Calculated properties

With r2SCAN, we obtain for monoclinic Mg<sub>2</sub>Cd<sub>2</sub>ZnHg<sub>3</sub>Te<sub>8</sub> (Cm) an average distance from Hg to its 4 nearest neighbors of 2.846 angstrom and an average distance from Zn to its 4 nearest neighbors of 2.678 angstrom.
Calculations on triclinic cadmium mercury zinc telluride Cd<sub>3</sub>HgZnTe<sub>5</sub> (P1) with PBEsol yield an average distance from Hg to its 4 nearest neighbors of 2.815 angstrom.
With PBEsol, we obtain for Cd2HgS3 (Cmc21) an average distance from Hg to its 4 nearest neighbors of 2.548 angstrom.
Calculations on monoclinic CdHg<sub>4</sub>STe<sub>4</sub> (Cm) with PBEsol yield an average distance from Hg to its 4 nearest neighbors of 2.761 angstrom and an average distance from Cd to its 4 nearest neighbors of 2.800 angstrom.
With r2SCAN, we obtain for orthorhombic CdHg<sub>2</sub>ZnS<sub>2</sub>Se<sub>2</sub> (Pmm2) an average distance from Hg to its 4 nearest neighbors of 2.619 angstrom.
Calculations on triclinic cadmium zinc mercury selenide Cd<sub>6</sub>ZnHgSe<sub>8</sub> (P1) with r2SCAN yield an average distance from Hg to its 4 nearest neighbors of 2.684 angstrom.
Calculations on monoclinic magnesium mercury iodide MgHgI<sub>4</sub> (P2<sub>1</sub>/m) with PBE+D3(BJ) yield an average distance from Hg to its 4 nearest neighbors of 2.842 angstrom.
With r2SCAN, we obtain for orthorhombic cadmium mercury sulfide CdHg<sub>2</sub>S<sub>3</sub> (Cmc2<sub>1</sub>) an average distance from Hg to its 4 nearest neighbors of 2.568 angstrom.
Calculations on CdHg5Zn2S4Se4 (Amm2) with r2SCAN yield an average distance from Hg to its 4 nearest neighbors of 2.618 angstrom.
Calculations on Cd3Hg2STe4 (Cm) with PBEsol yield an average distance from Hg to its 4 nearest neighbors of 2.767 angstrom and an average distance from Cd to its 4 nearest neighbors of 2.761 angstrom.
With LDA, we obtain for monoclinic cadmium mercury zinc sulfide Cd<sub>2</sub>HgZn<sub>5</sub>S<sub>8</sub> (Pm) an average distance from Hg to its 4 nearest neighbors of 2.490 angstrom and an average distance from Cd to its 4 nearest neighbors of 2.475 angstrom.
Calculations on monoclinic cadmium mercury telluride Cd<sub>2</sub>HgTe<sub>3</sub> (Pm) with r2SCAN yield an average distance from Hg to its 4 nearest neighbors of 2.848 angstrom.